compound; case; theory; mean Fe–O_phosphoryl distance [Å]; mean bond length ⟨Fe–O_w⟩ [Å]; number of hydrogen bonds donated to outer-sphere water molecules; number of hydrogen bonds donated to the solute by outer-shell water molecules
[Fe(C2H5O7P2)(H2O)4]- in aqueous media; "octahedral, quintet, ligand bound by 2 phosphoryl O, protonated at alcohol O and phosphoryl O; ligand, in any protonation state: 1-hydroxyethane-1,1-diphosphonate"; B3LYP-D4/C-PCM with 12 explicit outer waters; 2.132; 2.196; 5; 10